Computed values

Q: What does DFT-r2SCAN give for Y12Cu6Sn in Im-3, #204?
A: The bulk modulus is 57 GPa.

Q: What does r²SCAN+U give for LaTi3O7 in P21/m?
A: The distance to the next valence band of its spin is 0.00 eV.